Simulation summary

ωB97M-V//ωB97X-D3(BJ) predicts that gaseous LuI (name: lutetium monoiodide) has a lowest-energy spin multiplicity of 1.
r²SCAN+rVV10 gives the reaction O-H* + MoO2(acac)2 → O-MoO2(acac)* + Hacac (MoO2(acac)2 = bis(acetylacetonato)dioxomolybdenum) on amorphous TiO2 film surface with an areal OH density of 4.1/nm² (1.46 nm² cell) (remark: this method missed its lab check on barriers; a lower path may exist; a lower, reacted state exists; one patch of a glass that a learned potential made; the saddle may be that of another motion) a ΔE‡ (from the adsorbed state) of 0.88 eV.